First-principles data

Within r2SCAN with hybrid band edges, the 1L-MoTe2/MgO interface (remark: a learned potential made the glass; this method failed its lab check) is found to have a CBO (barrier for electrons) of 2.377 eV and a VBO (barrier for holes) of 1.91 eV.
a GaP (100)/Ga2AsP (001) [zincblende (100)] stack, lattice match 4 was studied in r2SCAN+rVV10 (remark: not checked against measurements), where its ΔE_v (GaP relative to Ga2AsP) equals -0.29 eV and its ΔE_c (GaP relative to Ga2AsP) equals 0.10 eV.
the Si/Al2Mg2O5 interface was studied in dielectric-dependent PBE0 (remark: a learned potential made the glass; this method failed its lab check), where its calculated E_g of the dielectric equals 6.592 eV.
a DyNiSb (100)/LaOF (001) stack was studied in r2SCAN+rVV10 with HSE06 band edges (remark: 4f levels left out), where its ΔE_v (DyNiSb relative to LaOF) equals 4.01 eV and its ΔE_c (DyNiSb relative to LaOF) equals -1.95 eV.
Within r2SCAN+rVV10 with HSE06 band edges, a MgGeP2 (110)/CdSiAs2 (110) stack (remark: not checked against measurements) is found to have a ΔE_v (MgGeP2 relative to CdSiAs2) of -0.67 eV and a ΔE_c (MgGeP2 relative to CdSiAs2) of -0.04 eV.
Within r2SCAN+rVV10, a film of MnPt (110) on TaB2 (0001) is found to have a work of separation (WoS) of 5.01 J/m2, a shortest film–substrate distance of 2.66 Å and a ΔΦ (MnPt relative to TaB2) of -0.35 eV.
Fd-3m SrPd2(111) on C2/c Nb2O5(100) was studied in r2SCAN+rVV10 with HSE06 band edges (remark: this method failed a lab check: a barrier's change between two metals on one substrate), where its n-SBH equals 0.24 eV and its p-SBH equals 3.87 eV.
the AlGaN2 (0001)–NiAs interface was studied in r2SCAN with HSE06 band edges (remark: this method failed its lab check), where its n-SBH equals 1.24 eV and its p-SBH equals 2.94 eV.